Simulation summary

| crystal | space group | theory | result |
|---|---|---|---|
| UCo3C | Pm-3m | r2SCAN | largest atom-resolved magnetic moment 2.23 μB; magnetisation μ_0M 0.23 T; absolute DOS spin polarization at E_F 91 %; lowest energy among non-FM spin configurations, referenced to FM -45.6 meV per magnetic atom |
| LaNaS4 | #125 | r2SCANh | net magnetic moment μ 0.00 μB per atom |
| NaAsTe2 | #9 | r2SCANh | formation energy from the elements -0.45 eV atom⁻¹ |
| NiMnF4 | P21/c | r2SCAN+U | ρ_calc 4.74 g/cm3; signed distance to the hull of all other phases (positive above) 22 meV atom⁻¹ |
| Al2Cu10Li5Si3 | #12 | r2SCAN | net magnetic moment μ 0.00 μB per atom |
| Tl3SbSe4 | I-43m | r2SCAN+rVV10 | formation energy from the elements -0.35 eV atom⁻¹ |
| ordered Rb0.5Na0.5InTe2 | #97 | r2SCAN+rVV10 | bulk modulus 22 GPa; elastic shear modulus 13 GPa; E-modulus 32 GPa |
| Rb3FeF6 | Fm-3m | spin-polarised G0W0 from r2SCAN (with PBE+U's spin-orbit coupling added) | CBM spin splitting (G0W0+SOC, r²SCAN starting point) 1.22 eV; QP gap E_g (G0W0/r2SCAN, with spin-orbit interaction) 6.81 eV; onset of unoccupied d states measured from the conduction band bottom (G0W0+SOC, r2SCAN starting point) 0.00 eV |